DFT results

CCu2Te3 [C2/m, monoclinic] / r²SCAN+rVV10 / D_calc: 6.25 g cm⁻³ / formation energy ΔEcp relative to the most competing phases: 23 meV atom⁻¹ / atomization energy per atom: 3.94 eV/atom / density of states at the Fermi energy: 0.29 per eV per atom
CdGeMnO4 [Pnma, orthorhombic] / r²SCAN+U+rVV10 / ΔHf: -1.81 eV/atom
PbS4W [I4_1/a, tetragonal] / DD-r²SCANH with spin-orbit coupling / calculated energy gap: 1.47 eV
Co3GePd3Si2(11-20) slab [P-62m, hexagonal] / DFT-r2SCAN / surface energy per unit area: 1.68 J/m^2